Simulation summary

At the LAK on r2SCAN geometries level, an O atom (bonded to 1 In and 2 Ga; 3.67 Å from the defect) at an O vacancy holding one H (charge -1; as H on metal; the missing O was bonded to 1 In and 2 Ga; nearest metals In at 1.8 Å, Ga at 1.8 Å, Ga at 2.4 Å, Zn at 2.8 Å and In at 2.9 Å) in amorphous InGaZnO_x (In/Ga/Zn molar ratio 2/3/1) (remark: such values missed their lab check; a learned potential made the glass; metals trap two of the electrons, and in HSE06 such forms are almost never as stable as charge +1) shows a ¹⁷O quadrupole coupling constant (C_Q) of 3.92 MHz.
According to LAK on r2SCAN geometries, an O atom (bonded to 1 In, 1 Ga and 2 Zn; 2.90 Å from the defect) at an O vacancy holding one H (charge +1; as H on metal; the missing O was bonded to 1 In, 1 Ga and 1 Zn; nearest metals Ga at 1.9 Å, Zn at 1.9 Å, In at 2.2 Å, Ga at 3.5 Å and Ga at 3.5 Å) in InGaZnO4 (amorphous, quench rate = 3 K/ps) (remark: such values missed their lab check; a learned potential made the glass) has a ¹⁷O quadrupole coupling constant (C_Q) of -1.21 MHz.
According to HSE06 on r2SCAN geometries, an O atom (bonded to 1 In, 2 Ga and 1 Zn; 3.01 Å from the defect) at an O vacancy holding one H (charge +1; as H on metal; the missing O was bonded to 1 In and 2 Ga; nearest metals Ga at 1.9 Å, In at 2.1 Å, Ga at 2.4 Å, Zn at 2.8 Å and In at 3.6 Å) in amorphous InGaZnO_x (In/Ga/Zn molar ratio 1/2/1) (remark: such values missed their lab check; a learned potential made the glass) has a ¹⁷O quadrupole coupling constant (C_Q) of -2.03 MHz.
At the HSE06 on r2SCAN geometries level, an O atom (bonded to 2 In and 2 Ga; to 1 In and 2 Ga without the defect; 3.22 Å from the defect) at an O vacancy holding one H (charge -1; as H on metal; the missing O was bonded to 1 In and 2 Ga; nearest metals Ga at 1.8 Å, In at 2.1 Å, Ga at 2.1 Å, Ga at 3.4 Å and Ga at 3.6 Å) in amorphous In-Ga-O with In:Ga = 1:5 (remark: such values missed their lab check; a learned potential made the glass; metals trap two of the electrons, and in HSE06 such forms are almost never as stable as charge +1) shows a ¹⁷O quadrupole coupling constant (C_Q) of -3.83 MHz.
At the LAK on r2SCAN geometries level, an O atom (bonded to 2 In and 2 Zn; 2.52 Å from the defect) at an O vacancy holding one H (charge -1; as H on metal; the missing O was bonded to 1 In and 3 Zn; nearest metals Zn at 1.7 Å, In at 1.8 Å, Zn at 2.2 Å, Zn at 2.5 Å and Zn at 3.5 Å) in amorphous InGaZnO_x (In/Ga/Zn molar ratio 1/1/2) (remark: such values missed their lab check; a learned potential made the glass; it may ionize in a larger cell; metals trap two of the electrons, and in HSE06 such forms are almost never as stable as charge +1) shows a ¹⁷O quadrupole coupling constant (C_Q) of 2.60 MHz.
According to LAK on r2SCAN geometries, an O atom (bonded to 2 Ga and 1 Zn; 2.86 Å from the defect) at interstitial H (charge -1; as a hydroxyl; nearest metals Ga at 2.3 Å, Ga at 2.4 Å, Ga at 2.4 Å, Zn at 2.7 Å and Ga at 3.1 Å) in amorphous Ga-Zn oxide (Ga:Zn = 5:1) (remark: such values missed their lab check; a learned potential made the glass; metals trap two of the electrons; includes a lasting rearrangement of the glass) has a ¹⁷O quadrupole coupling constant (C_Q) of 5.11 MHz.
According to HSE06 on r2SCAN geometries, an O atom (bonded to 3 In and 1 Zn; 3.84 Å from the defect) at interstitial H (charge -1; as a hydroxyl; nearest metals Zn at 2.2 Å, In at 2.3 Å, In at 2.6 Å, In at 2.8 Å and In at 3.4 Å) in amorphous In-Zn-O with In:Zn = 5:1 (remark: such values missed their lab check; a learned potential made the glass; it may ionize in a larger cell; metals trap two of the electrons, and in HSE06 such forms are almost never as stable as charge +1) has a ¹⁷O quadrupole coupling constant (C_Q) of -2.95 MHz.
At the LAK on r2SCAN geometries level, an O atom (neighbours Ga at 1.89 Å (which has 4 O), Ga at 1.92 Å (4 O), Ga at 1.94 Å (4 O); 2.19 Å from the defect) at an O vacancy (charge +2; the missing O was bonded to 3 Ga; nearest metals Ga at 1.7 Å, Ga at 1.9 Å, Ga at 2.5 Å, Ga at 3.3 Å and Zn at 3.3 Å) in amorphous Ga-Zn-O with Ga:Zn = 2:1 (remark: such values missed their lab check; a learned potential made the glass; includes a lasting rearrangement of the glass) shows a ¹⁷O quadrupole coupling constant (C_Q) of 5.84 MHz and a η (EFG) of 0.38.
According to HSE06 on r2SCAN geometries, an O atom (bonded to 2 Ga and 1 Zn; 3.76 Å from the defect) at interstitial H (charge +1; as a hydroxyl; nearest metals Ga at 2.4 Å, Ga at 2.5 Å, Zn at 2.8 Å, Zn at 2.8 Å and Ga at 3.0 Å) in amorphous Ga-Zn-O with Ga:Zn = 1:1 (remark: such values missed their lab check; a learned potential made the glass) has a ¹⁷O quadrupole coupling constant (C_Q) of 6.36 MHz.
At the LAK on r2SCAN geometries level, an O atom (bonded to 2 Ga and 1 Zn; 2.52 Å from the defect) at an O vacancy holding two H (charge +2; as one H on metal and a hydroxyl; the missing O was bonded to 2 Ga and 1 Zn; nearest metals Ga at 1.9 Å, Ga at 1.9 Å, Ga at 2.9 Å, Zn at 3.0 Å and Zn at 3.3 Å) in amorphous Ga-Zn oxide (Ga:Zn = 1:2) (remark: such values missed their lab check; a learned potential made the glass; the sign means little, as η is near 1) shows a ¹⁷O quadrupole coupling constant (C_Q) of 5.03 MHz.
According to HSE06 on r2SCAN geometries, an O atom (bonded to 3 In and 1 Ga; to 2 In and 1 Ga without the defect; 2.91 Å from the defect) at an O vacancy (charge +2; the missing O was bonded to 4 In; nearest metals In at 2.0 Å, In at 2.2 Å, In at 2.3 Å, In at 2.3 Å and Ga at 3.4 Å) in amorphous In-Ga-Zn oxide (In:Ga:Zn = 10:1:1) (remark: such values missed their lab check; a learned potential made the glass) has a ¹⁷O quadrupole coupling constant (C_Q) of -4.03 MHz.
According to r²SCAN, an O atom (bonded to 2 Ga and 1 Zn; 2.69 Å from the defect) at an O vacancy holding one H (charge +1; as H on metal; the missing O was bonded to 2 Ga and 2 Zn; nearest metals Zn at 1.7 Å, Ga at 1.9 Å, Ga at 2.3 Å, Zn at 2.4 Å and Ga at 3.4 Å) in amorphous In-Ga-Zn oxide (In:Ga:Zn = 1:3:2) (remark: such values missed their lab check; a learned potential made the glass) has a ¹⁷O quadrupole coupling constant (C_Q) of 4.32 MHz and a η (EFG) of 0.84.
At the LAK on r2SCAN geometries level, an O atom (bonded to 1 In and 3 Zn; 3.17 Å from the defect) at an O vacancy holding one H (charge -1; as H on metal; the missing O was bonded to 1 In and 2 Zn; nearest metals Zn at 1.6 Å, Zn at 1.8 Å, In at 1.8 Å, Zn at 2.8 Å and In at 2.9 Å) in amorphous InGaZnO_x (In/Ga/Zn molar ratio 1/1/4) (remark: such values missed their lab check; a learned potential made the glass; metals trap two of the electrons, and in HSE06 such forms are almost never as stable as charge +1) shows a ¹⁷O quadrupole coupling constant (C_Q) of -1.55 MHz.
According to r²SCAN, an O atom (bonded to 4 Zn at 1.96 to 2.09 Å) in amorphous Ga-Zn oxide (Ga:Zn = 1:5) (defect-free, quenched sample 7) (remark: such values missed their lab check; a learned potential made the glass) has a ¹⁷O quadrupole coupling constant (C_Q) of -1.61 MHz and a η (EFG) of 0.86.
At the HSE06 on r2SCAN geometries level, an O atom (bonded to 1 In and 2 Ga; 3.18 Å from the defect) at an O vacancy (charge 0; the missing O was bonded to 3 Ga; nearest metals Ga at 1.5 Å, Ga at 1.6 Å, Ga at 2.4 Å, In at 3.4 Å and Ga at 3.4 Å) in amorphous In-Ga-O with In:Ga = 1:1 (remark: such values missed their lab check; a learned potential made the glass) shows a ¹⁷O quadrupole coupling constant (C_Q) of 4.23 MHz.
At the r²SCAN level, an O atom (bonded to 3 Ga at 1.85 to 2.33 Å) in amorphous In-Ga-O with In:Ga = 1:2 (quenched sample no. 4, free of defects) (remark: such values missed their lab check; a learned potential made the glass) shows a ¹⁷O quadrupole coupling constant (C_Q) of 4.08 MHz and a η (EFG) of 0.50.
At the HSE06 on r2SCAN geometries level, an O atom (bonded to 2 In and 2 Zn; 3.35 Å from the defect) at an O vacancy holding one H (charge -1; as H on metal; the missing O was bonded to 2 In and 1 Ga; nearest metals Ga at 2.0 Å, In at 2.4 Å, In at 2.4 Å, Zn at 3.1 Å and Ga at 3.1 Å) in amorphous InGaZnO_x (In/Ga/Zn molar ratio 2/1/3) (remark: such values missed their lab check; a learned potential made the glass; it may ionize in a larger cell; metals trap two of the electrons, and in HSE06 such forms are almost never as stable as charge +1; includes a lasting rearrangement of the glass) shows a ¹⁷O quadrupole coupling constant (C_Q) of 3.32 MHz.
At the HSE06 on r2SCAN geometries level, an O atom (bonded to 4 In at 2.08 to 2.25 Å) in amorphous In-Ga oxide (In:Ga = 2:1) (defect-free, quenched sample 4) (remark: such values missed their lab check; a learned potential made the glass) shows a ¹⁷O quadrupole coupling constant (C_Q) of -1.54 MHz.
At the r²SCAN level, an O atom (bonded to 4 In at 2.15 to 2.39 Å) in amorphous In-Ga-Zn oxide (In:Ga:Zn = 5:1:3) (defect-free, quenched sample 5) (remark: such values missed their lab check; a learned potential made the glass) shows a ¹⁷O quadrupole coupling constant (C_Q) of 2.79 MHz and a η (EFG) of 0.79.
According to HSE06 on r2SCAN geometries, an O atom (bonded to 3 In at 2.10 to 2.23 Å) in amorphous InGaZnO_x (In/Ga/Zn molar ratio 3/2/1) (quenched sample no. 6, free of defects) (remark: such values missed their lab check; a learned potential made the glass) has a ¹⁷O quadrupole coupling constant (C_Q) of 5.86 MHz.
According to r²SCAN, an O atom (bonded to 2 In and 2 Zn at 1.88 to 2.30 Å) in amorphous In-Zn oxide (In:Zn = 1:5) (defect-free, quenched sample 3) (remark: such values missed their lab check; a learned potential made the glass) has a ¹⁷O quadrupole coupling constant (C_Q) of -2.13 MHz and a η (EFG) of 0.24.
According to LAK on r2SCAN geometries, an O atom (bonded to 2 Ga and 1 Zn; 3.44 Å from the defect) at an O vacancy holding one H (charge -1; as H on metal; the missing O was bonded to 1 Ga and 3 Zn; nearest metals Ga at 1.8 Å, Zn at 2.0 Å, Zn at 2.0 Å, Zn at 2.6 Å and In at 3.3 Å) in amorphous InGaZnO_x (In/Ga/Zn molar ratio 1/3/6) (remark: such values missed their lab check; a learned potential made the glass; it may ionize in a larger cell; metals trap two of the electrons, and in HSE06 such forms are almost never as stable as charge +1) has a ¹⁷O quadrupole coupling constant (C_Q) of 4.49 MHz.
At the LAK on r2SCAN geometries level, an O atom (bonded to 3 In; to 3 In and 1 Zn without the defect; 2.40 Å from the defect) at an O vacancy (charge +2; the missing O was bonded to 4 In; nearest metals In at 2.3 Å, In at 2.4 Å, In at 2.5 Å, In at 2.8 Å and Zn at 3.4 Å) in amorphous In-Zn-O with In:Zn = 2:1 (remark: such values missed their lab check; a learned potential made the glass) shows a ¹⁷O quadrupole coupling constant (C_Q) of 4.39 MHz.
At the r²SCAN level, an O atom (bonded to 2 In and 1 Ga; 2.15 Å from the defect) at interstitial H (charge +1; as a hydroxyl; nearest metals Ga at 2.4 Å, Zn at 2.4 Å, Ga at 2.9 Å, Zn at 3.0 Å and In at 3.3 Å) in amorphous InGaZnO_x (In/Ga/Zn molar ratio 2/1/2) (remark: such values missed their lab check; a learned potential made the glass) shows a ¹⁷O quadrupole coupling constant (C_Q) of 4.80 MHz and a η (EFG) of 0.44.